Calculated properties

Ag3LiBr4 (C2/m, no. 12), (010) facet, 4.1 Å film / GGA-PBE / ionization energy 6.28 eV
cubic double perovskite NbYBa2O6, (110) facet, 5.9 Å film / HSE06@PBE / ionization energy 6.16 eV
TiHfS6 (Pm, no. 6), two-dimensional (2D) nanosheet, 1 layer / PBE+D3(BJ) (remark: doubtful) / ionization energy 5.78 eV
AlCl3, two-dimensional (2D) nanosheet / GGA-PBE / ionization energy 7.96 eV
AlGa3As4 (P3m1, no. 156), (11-20) facet, 10.0 Å film / TPSS / ionization energy 5.20 eV
Sn2S3Se (Pm), sheet, 1 layer / HSE06@PBE (remark: doubtful) / ionization energy 6.92 eV
ZrHfO4 (I4_1/a, no. 88), (110) facet, 5.4 Å film / vdW-DF-C09 / ionization energy 5.26 eV
MgZnO2 (R3m), (11-20) surface, 9.7 Å film / RPBE / ionization energy 5.37 eV